DFT results

fcc Rh Σ9 (221)[1-10] symmetrical tilt grain boundary containing F, 1.15 solute atoms/nm² by RPBE (remark: the same calculation in r2SCAN missed its lab check) → segregation energy at the most favorable segregation site, referenced to the lowest-energy bulk Rh site (negative means segregation is favorable) -1.15 eV